First-principles data

| Formula | Space group | System | Functional | Result |
|---|---|---|---|---|
| V$_2$SiO$_5$ | Fddd | - | Boltzmann equation in r2SCAN+U | proportion of κ$_{lat}$ due to intermode phonon tunnelling at room temperature (Boltzmann transport, r²SCAN+U) 6.89 %; r2SCAN+U average phonon linewidth-to-frequency ratio at room temperature 1.4 % |
| NaAsSeS | Pm | - | r2SCAN+rVV10 | K$_0$ 28 GPa |
| Ta$_3$Nb$_3$V$_2$Ir$_8$Ge$_8$ | Pmm2 | - | DFT (r2SCAN) | heat of formation -0.67 eV/atom |
| InSiPS | P63mc | - | r2SCAN+rVV10 | K$_0$ 35 GPa |
| BiAsO | P2$_1$/m | - | DFT (r2SCAN) | heat of formation -0.58 eV/atom |
| SrFeO4 | I41/a | - | r2SCAN+U | shear modulus of elasticity 27 GPa; tensile modulus 73 GPa |
| Ti$_2$Nb$_3$Al | P$\bar{3}$m1 | (01$\bar{1}$2) surface plane | DFT (r2SCAN) | surface energy σ 2.11 J/m2 |
| Pb$_4$TeF$_6$ | R$\bar{3}$m | - | r2SCAN+rVV10 | heat of formation -2.15 eV/atom |
| ScBr3 | P63/mcm | - | r2SCAN+rVV10 | K$_0$ 14 GPa |
| Re7Pt | P-6m2 | - | DFT (r2SCAN) | computed band gap E$_g$ 0.00 eV |
| NbSbO$_5$ | C2/m | - | hybrid DFT (HSE06) | largest principal value of the lattice thermal conductivity tensor at room temperature (HSE06, phonon BTE) 26.58 W/m-K |
| lanthanum hexaboride | Pm$\bar{3}$m | - | DFT (r2SCAN) | spectral width of the transparent region above the lowest plasmon frequency 0.22 eV; spectral bandwidth of optical hyperbolicity 0.00 eV; metric chroma (C*) 17; CIELAB lightness 54; a* value -15; yellowness (b*) -8 |
| Ge2Te3 | P1 | - | hybrid DFT (HSE06) | computed smallest direct gap 1.74 eV |
| Ni$_3$CdZn$_2$Al$_{12}$ | P4/mmm | (001) surface plane, spin polarisation off | DFT (r2SCAN) | surface energy σ 1.03 J/m2 |
| Au$_2$Bi$_3$ | P6$_3$/mmc | (11$\bar{2}$2) surface plane | r2SCAN+rVV10 | surface energy σ 0.63 J/m2 |
| Ba$_3$Ti$_3$O$_6$(BO$_3$)$_2$ | P$\bar{6}$2m | - | hybrid DFT (HSE06) | computed band gap E$_g$ 3.76 eV |